Calculated properties

ordered Sr0.5Ca0.5Ga (Amm2, no. 38); DFT-r2SCAN; bulk modulus B: 35 GPa
CsAgB2Cl8 (P-3); r2SCAN+rVV10 shifted to the HSE06 gap; long-wavelength refractive index: 1.75; high-frequency dielectric constant ε∞: 3.08; index of refraction n for 589 nm light: 1.78; optical birefringence (λ → ∞): 0.007; optical anisotropy Δn (589 nm): 0.007; Abbe value: 50